Calculated properties

r²SCAN + Boltzmann transport with a constant relaxation time gives Cu$_4$Zr$_3$Si$_2$ in P-62m, #189 (structure optimized with r2SCAN) (remark: this method missed its lab check on Hall coefficients for a constant mean free path; a component's sign depends on the scattering that is assumed) an ordinary weak-field Hall coefficient at 295 K (negative if electron-like) (field along a) of -2.83 ×10⁻¹⁰ m³/C, an ordinary weak-field Hall coefficient at 295 K (negative if electron-like) (field along c) of 1.51 ×10⁻¹⁰ m³/C and an ordinary weak-field Hall coefficient at 295 K (negative if electron-like) (averaged over directions) of -1.38 ×10⁻¹⁰ m³/C. r²SCAN + Boltzmann transport with a constant mean free path gives CdPd$_5$P in P4/mmm, #123 (structure optimized with r2SCAN) (remark: this method missed its lab check; the mean Hall coefficient's sign depends on the scattering that is assumed) an ordinary weak-field Hall coefficient at 295 K (negative if electron-like) (field along a) of 3.57 ×10⁻¹⁰ m³/C, an ordinary weak-field Hall coefficient at 295 K (negative if electron-like) (field along c) of -0.213 ×10⁻¹⁰ m³/C and an ordinary weak-field Hall coefficient at 295 K (negative if electron-like) (averaged over directions) of 2.31 ×10⁻¹⁰ m³/C. LAK + Boltzmann transport with a constant relaxation time predicts that Pb$_3$Ba$_5$ in I4/mcm, #140 (structure optimized with r2SCAN) (remark: the same calculation in r2SCAN missed its lab check on Hall coefficients for a constant mean free path; the structure isn't fully relaxed; so anisotropic that a polycrystal's value can lie far from the mean) has an ordinary weak-field Hall coefficient at 295 K (negative if electron-like) (field along a) of -72.3 ×10⁻¹⁰ m³/C, an ordinary weak-field Hall coefficient at 295 K (negative if electron-like) (field along c) of 96.1 ×10⁻¹⁰ m³/C and an ordinary weak-field Hall coefficient at 295 K (negative if electron-like) (averaged over directions) of -16.2 ×10⁻¹⁰ m³/C. HSE06 + Boltzmann transport with a constant relaxation time predicts that Ni$_2$La$_3$B$_2$N$_3$ in I4/mmm, #139 (structure optimized with r2SCAN) (remark: the same calculation in r2SCAN missed its lab check on Hall coefficients for a constant mean free path; so anisotropic that a polycrystal's value can lie far from the mean) has an ordinary weak-field Hall coefficient at 295 K (negative if electron-like) (field along a) of -4.26 ×10⁻¹⁰ m³/C, an ordinary weak-field Hall coefficient at 295 K (negative if electron-like) (field along c) of -1.40 ×10⁻¹⁰ m³/C and an ordinary weak-field Hall coefficient at 295 K (negative if electron-like) (averaged over directions) of -3.31 ×10⁻¹⁰ m³/C.